Calculated properties

AgGeI3 in No. 182 (temperature: 300) was studied in PET-OMAD, anharmonic (SCPH) (on a structure that the potential relaxed and DFT didn't), where its static ω_min in the supercell (SCPH, ML potential, T = 300 K) equals 12 cm⁻¹, its SCPH static frequency of the lowest cell-doubling phonon at 300 K with an MLIP equals 16 cm⁻¹, its SCPH anharmonicity score at 300 K computed with a machine-learned interatomic potential equals 0.53, its vibrational free energy at 300 K from SCPH with a machine-learned potential equals -94.1 meV per atom and its temperature above which the structure is dynamically stable by SCPH with a machine-learning interatomic potential equals 70 K.
LiCaI3 in No. 12 (temperature: 300) was studied in PET-OMAD, anharmonic (SCPH) (on a structure that the potential relaxed and DFT didn't), where its static ω_min in the supercell (SCPH, ML potential, T = 300 K) equals 16 cm⁻¹, its SCPH static frequency of the lowest cell-doubling phonon at 300 K with an MLIP equals 16 cm⁻¹, its SCPH anharmonicity score at 300 K computed with a machine-learned interatomic potential equals 0.40, its vibrational free energy at 300 K from SCPH with a machine-learned potential equals -67.4 meV per atom and its temperature above which the structure is dynamically stable by SCPH with a machine-learning interatomic potential equals 0.0 K.
Within PET-OMAD, anharmonic (SCPH) (on a structure that the potential relaxed and DFT didn't), PbSn2GeTe4 in No. 160 (temperature: 300) is found to have a static ω_min in the supercell (SCPH, ML potential, T = 300 K) of 23 cm⁻¹, a SCPH static frequency of the lowest cell-doubling phonon at 300 K with an MLIP of 23 cm⁻¹, a lowest static optical phonon frequency at Γ, if that mode is polar (SCPH, ML potential, 300 K) of 42 cm⁻¹, a SCPH anharmonicity score at 300 K computed with a machine-learned interatomic potential of 0.35, a vibrational free energy at 300 K from SCPH with a machine-learned potential of -78.5 meV per atom and a temperature above which the structure is dynamically stable by SCPH with a machine-learning interatomic potential of 0.0 K.
K3CoF6 (potassium hexafluorocobaltate(III)) in No. 225 (temperature: 300) was studied in PET-OMat, anharmonic (SCPH), on a structure that the potential relaxed and DFT didn't, where its static ω_min in the supercell (SCPH, ML potential, T = 300 K) equals -45 cm⁻¹, its SCPH static frequency of the lowest cell-doubling phonon at 300 K with an MLIP equals -45 cm⁻¹ and its SCPH anharmonicity score at 300 K computed with a machine-learned interatomic potential equals 0.42.